DFT results

Crystal & Space group & Case & Method & Remark & Result \\
\hline
SiH2Cl2 on (2×2)-reconstructed GaAs(100) terminated in As–S bonded pairs & - & coverage 0.78 per nm², intact & r2SCAN+rVV10 & - & shortest non-bonded adsorbate Cl to surface As distance 3.64 angstrom; largest change in d(Si–Cl) from the free to the adsorbed molecule 0.012 angstrom; largest change in d(Si–H) from the free to the adsorbed molecule -0.004 angstrom \\
amorphous In-Zn oxide (In:Zn = 2:1) & - & In atom (neighbours O at 2.16, 2.23, 2.23, 2.27 and 2.31 Å; H at 1.86 Å; nearest metal Zn at 3.19 Å; 1.86 Å from the defect) at an O vacancy holding two H (charge +2; as one H on metal and a hydroxyl; the missing O was bonded to 2 In and 2 Zn; nearest metals Zn at 2.2 Å, In at 2.2 Å, Zn at 2.3 Å, In at 2.6 Å and In at 2.9 Å) & LAK on r2SCAN geometries & such values missed their lab check, which had only other elements; a learned potential made the glass; includes a lasting rearrangement of the glass & quadrupole coupling constant C_Q of ¹¹⁵In -180 MHz; EFG tensor asymmetry 0.83 \\
gas-phase conversion of RuOF4 to RuOF3I via protonolysis by HI with release of HF & - & - & PW6B95-D3(BJ)//ωB97X-D3(BJ) & the same calculation in ωB97M-V missed its lab check on activation energies; part of the path wasn't followed, so the barrier may be higher & enthalpy of the singlet transition state relative to the separated reactants at 298 K 38.4 kJ mol⁻¹ \\
CoSi2 & Fm-3m & fluorite-type structure, in tension along [211], other stresses relaxed & r2SCAN & past the first instability in r2SCAN & relative change in volume ΔV/V0 under 10% tensile strain 3.5 %; relative change in volume ΔV/V0 under 11.2% tensile strain 3.9 %; relative change in volume ΔV/V0 under 11.9% tensile strain 4.0 %; relative change in volume ΔV/V0 under 12.5% tensile strain 4.2 %; relative change in volume ΔV/V0 under 13.8% tensile strain 4.8 %; relative change in volume ΔV/V0 under 15% tensile strain 5.5 % \\
amorphous ternary oxide containing indium and zinc in a mole ratio of 1 to 1 & - & In atom (bonded to 6 O at 2.10 to 2.32 Å), defect-free, quenched sample 5 & LAK on r2SCAN geometries & such values missed their lab check, which had only other elements; a learned potential made the glass & quadrupole coupling constant C_Q of ¹¹⁵In 166 MHz \\
gas-phase ion-pair formation e⁻ + RuH(hfac)(CO)2 → RuH(hfac)(CO)⁻ + CO⁺ + e⁻ & - & hfac: hexafluoroacetylacetonato & r2SCAN-D4//ωB97X-D3(BJ) & not checked against measurements & thermodynamic threshold (T = 0 K) 13.86 eV \\
α-cristobalite SiO2(101) with 4.9 single silanols per nm² & - & band of the Si-O stretch of OH bonded to Si (mixed with the motion of the slab's own bonds; the higher in wavenumber of 2 such; 2 modes per cell) at the reacting site after the step O-SiMe3* + SiH2Cl2 → O-SiH2Cl* + SiMe3Cl (earlier: SiMe3(NMe2) binds at O-H and loses NMe2 as HNMe2), 1.6 nm² cell & PBEsol & such values missed their lab check in r2SCAN+rVV10; the product may have lower forms & intensity-weighted average harmonic wavenumber 942 cm-1 \\
tantalum nitride & P-6m2 & germanium impurity atoms dissolved, rich limits set by the pure elements or spontaneous vacancies, ignoring other compounds & optB86b-vdW on r2SCAN geometries & the same calculation in r2SCAN missed its lab check; may not be converged with the cell's size; this route is in doubt & equilibrium activation energy for diffusion by the N vacancy mechanism, relative to its most stable site (Ta-rich limit) 6.19 eV; N-rich equilibrium activation enthalpy of diffusion via V_N, with its most stable site as the zero of energy 14.05 eV \\